{"compound": "fourth intermediate in the aqueous cleavage of the Si-Si bond of Si(NH2)3-SiH3 (a cluster model of silicon-rich nitride) by HF", "system": "3 further explicit waters, etchant at 1 mol/L, associative path; at this point: adduct", "method": "ωB97M-V/SMD//B3LYP-D4", "Si–Si(leaving group) Wiberg bond index": 0.81, "intrinsic atomic orbital (IAO) charge on the Si center [e]": 1.48, "IAO-derived partial atomic charge on the Si being displaced [e]": 0.20}